Calculated properties

Sn$_{2}$Hg$_{2}$Sr$_{3}$ (space group No. 71)
functional: r2SCAN
average DOS within approximately ±0.4 eV of the Fermi level: 0.437 states/eV per atom

Sn3Ge4C (space group P3m1), neutral Sn vacancy (site 1 of 3), 32-atom cell
functional: PBEsol
average DOS within approximately ±0.4 eV of the Fermi level: 0.253 states/eV per atom

Nb$_{6}$Pd$_{3}$S$_{16}$Br$_{2}$ (space group No. 1), far pair
functional: r²SCAN+D3(BJ)
average DOS within approximately ±0.4 eV of the Fermi level: 0.214 states/eV per atom

Ga$_{3}$ZnAg$_{4}$La$_{2}$ (space group No. 115), neutral Ga on the Ag site ($\mathrm{Ga_{Ag}}$) (site 1 of 3), 30-atom cell
functional: HSE06
average DOS within approximately ±0.4 eV of the Fermi level: 0.483 states/eV per atom

RuIrNi2Al4 (space group R-3m), neutral Al-on-Ir antisite, 32-atom cell
functional: r²SCAN+SOC
average DOS within approximately ±0.4 eV of the Fermi level: 0.446 states/eV per atom

Sn$_{4}$Co (space group No. 68)
functional: N12
remark: doubtful
average DOS within approximately ±0.4 eV of the Fermi level: 0.452 states/eV per atom

AlSc$_{2}$ (space group No. 194)
functional: LDA
average DOS within approximately ±0.4 eV of the Fermi level: 1.175 states/eV per atom

Sn$_{8}$AgAu$_{4}$Pd$_{3}$ (space group No. 164), neutral Ag on the Au site ($\mathrm{Ag_{Au}}$) (next to 2 Pd and 6 Sn), 48-atom cell
functional: r²SCAN+D3(BJ)+SOC
average DOS within approximately ±0.4 eV of the Fermi level: 0.354 states/eV per atom

SrLaAs2O8 (space group I-4), Sn substituting for As (site 1 of 2), 1 in 4
functional: OFR2
average DOS within approximately ±0.4 eV of the Fermi level: 0.859 states/eV per atom

ordered TiMo$_{4}$Ge$_{1.5}$Si$_{1.5}$ (space group No. 1), neutral vacancy on the Ge sublattice ($\mathrm{V_{Ge}}$) (next to 2 Ge and 8 Mo), 32-atom cell
functional: r2SCAN
average DOS within approximately ±0.4 eV of the Fermi level: 0.534 states/eV per atom

ordered Ta$_{0.25}$Nb$_{0.75}$S$_{2}$ (space group No. 160)
functional: r²SCAN+D3(BJ)
remark: doubtful: the cells may differ in a second way, such as a distortion that only some of them made, so their differences needn't come from the stated change
average DOS within approximately ±0.4 eV of the Fermi level: 0.605 states/eV per atom
TaS$_{2}$–NbS$_{2}$ mixing energy (R3m endmembers as reference): -7.142 meV/atom

diniobium carbide (space group No. 164), Y dopant on a Nb site ($\mathrm{Y_{Nb}}$), 1 in 18
functional: vdW-DF-cx
average DOS within approximately ±0.4 eV of the Fermi level: 0.580 states/eV per atom

Ru$_{6}$CaP$_{4}$ (space group No. 187), O dopant on a P site ($\mathrm{O_{P}}$) (9-fold site), 1 in 12
functional: PBEsol
average DOS within approximately ±0.4 eV of the Fermi level: 0.667 states/eV per atom

Mn2Ge (space group I4/mmm), Fe substituting for Mn (12-fold site), 12.5% Fe
functional: LDA
average DOS within approximately ±0.4 eV of the Fermi level: 0.980 states/eV per atom
near-E$_{F}$ spin polarization: 7.89 %
total spin moment m$_{s}$ of the cell: 15.97 μB
largest on-site spin moment: 2.299 μB

scandium digermanide (space group No. 11)
functional: HSE06
average DOS within approximately ±0.4 eV of the Fermi level: 0.335 states/eV per atom

HfZrTaS6 (space group P312), neutral Ta interstitial, 27-atom cell
functional: r²SCAN+D3(BJ)
average DOS within approximately ±0.4 eV of the Fermi level: 0.335 states/eV per atom